Calculated properties

[scalar-relativistic ωB97M-V] an isolated pair of neutral Kr and Au atoms, lowest electronic state found, relative to the separate atoms (remark: not checked against measurements): interaction energy at a separation of 2.4 Å = 0.641 eV, interaction energy at a separation of 2.6 Å = 0.278 eV, interaction energy at a separation of 2.8 Å = 0.105 eV, interaction energy at a separation of 3 Å = 0.021 eV